Computed values

[vdW-DF-cx] Pb2CdSn2S5 in C2/m, neutral S interstitial, 30-atom cell, from the pure elements (remark: doubtful: it includes the strain energy of another functional's geometry): formation energy = 1.04 eV
[DFT-HSE06] Bi2Se3 in R-3c, neutral O interstitial, 30-atom cell, Se-rich (remark: doubtful: it includes the strain energy of another functional's geometry): formation energy = -0.18 eV
[DFT-r2SCAN] Cd2 S3 Se3 Zn4 in Pmm2, #25, neutral Cd vacancy defect (Vac_Cd) (next to 2 S and 2 Se), 24-atom supercell, referenced to the pure elements: formation energy = 3.94 eV
[optPBE-vdW] Ga1 Sb1 in R-3m, #166, neutral Ga-on-Sb antisite (Ga_Sb), supercell of 28 atoms, under gallium-rich conditions: formation energy = 0.55 eV
[DFT (LDA)] Mo3 S6 Se2 V1 in P3m1, #156, neutral O interstitial (O_i), 36-atom supercell, referenced to the pure elements (remark: doubtful: it includes the strain energy of another functional's geometry): formation energy = -1.30 eV
[DFT-r2SCAN] CaMg6VO8 in P4/mmm, neutral V-on-Mg antisite (site 2 of 3), 32-atom cell, from the pure elements: formation energy = 1.63 eV
[r2SCAN+SOC] ordered Y3GeSe1.5S0.5 in P-1, #2, neutral Y vacancy defect (Vac_Y) (next to 3 Ge and 3 Se), 36-atom supercell, referenced to the pure elements (remark: doubtful: it includes the strain energy of another functional's geometry): formation energy = 3.76 eV
[optB88-vdW] Al2 Co1 Ta1 in P4/mmm, #123, neutral Co vacancy defect (Vac_Co), 32-atom supercell, referenced to the pure elements (remark: doubtful: it includes the strain energy of another functional's geometry): formation energy = 0.82 eV
[DFT-HSE06] Al2 Ge2 O7 in P2_1/m, #11, neutral Ge vacancy defect (Vac_Ge) (site 1 of 2), 44-atom supercell, referenced to the pure elements (remark: doubtful): formation energy = 9.09 eV
[r2SCAN+D3(BJ)+SOC] Ag1 Al1 Ge1 S4 in I-4, #82, neutral Al vacancy defect (Vac_Al), 35-atom supercell, referenced to the pure elements (remark: doubtful: it includes the strain energy of another functional's geometry): formation energy = 6.55 eV
[PET-OMat-S (machine-learned potential)] Mg2BeCdS4 in R3m, neutral Mg-on-Be antisite (site 1 of 2), 64-atom cell, from the pure elements: formation energy = -1.37 eV
[DFT-HSE06] Cl3 Fr1 Tl2 in I4/mmm, #139, neutral Cl vacancy defect (Vac_Cl) (next to 1 Fr and 5 Tl), 30-atom supercell, referenced to the pure elements (remark: doubtful: it includes the strain energy of another functional's geometry): formation energy = 3.37 eV
[DFT-HSE06] Ba2 Ge1 Ni1 in R3m, #160, neutral Ge vacancy defect (Vac_Ge), 28-atom supercell, referenced to the pure elements (remark: doubtful: it includes the strain energy of another functional's geometry): formation energy = 1.98 eV
[DFT-PBEsol] Ba1 Bi1 Cu1 in P6_3/mmc, #194, neutral Ba vacancy defect (Vac_Ba), 24-atom supercell, referenced to the pure elements: formation energy = 3.53 eV
[PET-OMAD-S (machine-learned potential)] C1 N1 Ti3 Zn1 in P-3m1, #164, neutral C vacancy defect (Vac_C), 48-atom supercell, referenced to the pure elements: formation energy = 2.35 eV
[DFT-r2SCAN] Hf2AlN MAX phase in P63/mmc, neutral N-on-Al antisite, 32-atom cell, from the pure elements: formation energy = 1.23 eV
[MACE-MPA-0 (machine-learned potential)] N5 Nb4 V1 in P-6m2, #187, neutral vanadium vacancy defect (Va_V), 40-atom supercell, referenced to the pure elements: formation energy = 1.69 eV
[DFT-r2SCAN] Cl2 I1 V1 in Amm2, #38, neutral I self-interstitial (I_i), 32-atom supercell, referenced to the pure elements (remark: doubtful: it includes the strain energy of another functional's geometry): formation energy = 1.77 eV
[DFT-HSE06] Bi1 Ca1 Mg2 P1 in P3m1, #156, neutral Mg-on-Ca antisite (Mg_Ca), 45-atom supercell, referenced to the pure elements (remark: doubtful: it includes the strain energy of another functional's geometry): formation energy = 1.92 eV
[vdW-DF-C09] Cu2PtC6N8H6 in P-3m1, #164, neutral H vacancy defect (Vac_H), 69-atom supercell, referenced to the pure elements (remark: doubtful: it includes the strain energy of another functional's geometry): formation energy = 2.26 eV
[rev-vdW-DF2] Al1 Ca1 In1 S4 in Cmcm, #63, neutral In-on-Al antisite (In_Al), 28-atom supercell, referenced to the pure elements (remark: doubtful: it includes the strain energy of another functional's geometry): formation energy = 1.62 eV
[DFT (LDA)] ordered In0.6Ga0.4Te in C2/m, #12, neutral Te-on-Ga antisite (Te_Ga), 30-atom supercell, referenced to the pure elements (remark: doubtful: it includes the strain energy of another functional's geometry): formation energy = 0.55 eV
[BEEF-vdW] In2 Sb1 Te1 in P4/mmm, #123, neutral In vacancy defect (Vac_In) (next to 4 Sb and 2 Te), 32-atom supercell, referenced to the pure elements (remark: doubtful: it includes the strain energy of another functional's geometry): formation energy = 0.75 eV
[r2SCAN+rVV10] Mo2NiAl9 in P1, neutral Al vacancy (site 5 of 5), 36-atom cell, from the pure elements: formation energy = 2.33 eV